First-principles data

At the r²SCAN level, the (311) surface of spinel LiTi2O4 (space group Fd-3m) shows a surface energy of 1.27 J/m^2.

At the r²SCAN level, a WVO₄(110) slab (space group #60) shows a surface energy of 1.63 J/m^2.

According to r²SCAN, the (001) surface of Mn5B3 (space group I4/mcm) has a surface energy of 2.38 J/m^2.

According to r²SCAN, an Ag₃SeO₄F(110) slab (space group #215) has a surface energy of 0.36 J/m^2.

At the r²SCAN level, a NaCl-type manganese telluride(100) slab shows a surface energy of 0.29 J/m^2.

At the r²SCAN level, the (110) surface of ZrMoN2 (space group Pnma) shows a surface energy of 2.15 J/m^2.

At the r²SCAN level, a PdDy₂Ge(100) slab (space group #11) shows a surface energy of 0.97 J/m^2.

At the r²SCAN level, an AlLu₃O₆(213̄4) slab (space group #148) shows a surface energy of 1.49 J/m^2.

At the r2SCAN+U level, a (100) slab of tephroite (manganese orthosilicate) shows a surface energy of 0.84 J/m^2.

At the r²SCAN level, a Fe₄MnHf(210) slab (space group #216) shows a surface energy of 2.39 J/m^2.

At the r²SCAN level, the (132) surface of GdCo2Ni2B (space group Cmm2) shows a surface energy of 2.02 J/m^2.

At the r²SCAN level, a Sn₂Nb₃Ti₃(101̄1) slab (space group #155) shows a surface energy of 1.74 J/m^2.

According to r²SCAN, the (110) surface of cementite (Fe3C) (space group Pnma) has a surface energy of 2.26 J/m^2.

According to r²SCAN, the (101) surface of Ca2Pt2Ge (space group C2/c) has a surface energy of 0.95 J/m^2.

At the r²SCAN level, a BiAuNa₂(110) slab (space group #63) shows a surface energy of 0.31 J/m^2.

According to r²SCAN, a ScBeCsSe₃(110) slab (space group #63) has a surface energy of 0.32 J/m^2.

At the r²SCAN level, a (001) slab of silver thioarsenate (Ag₃AsS₄) (space group #121) (remark: may be polar) shows a surface energy of 0.57 J/m^2.

According to r2SCAN+rVV10, a Rb₂ThAs₂O₈(110) slab (space group #14) has a surface energy of 0.55 J/m^2.

At the r²SCAN level, an ordered Mg₀.₂₅Zn₀.₇₅O(100) slab (space group #139) shows a surface energy of 0.91 J/m^2.

At the r²SCAN level, the (11-1) surface of ScGa3N4 (space group Cm) shows a surface energy of 1.61 J/m^2.

At the r²SCAN level, a CoEuGe₃(111) slab (space group #107) shows a surface energy of 1.14 J/m^2.

At the r²SCAN level, a gadolinium aluminate perovskite(001) slab shows a surface energy of 1.75 J/m^2.

At the GGA-PBEsol level, a NiTi₃O(010) slab (space group #63) (without spin polarization) shows a surface energy of 2.02 J/m^2.

According to r2SCAN+U, a Rh₃Fe₂LiO₈(112̄0) slab (space group #160) has a surface energy of 1.63 J/m^2.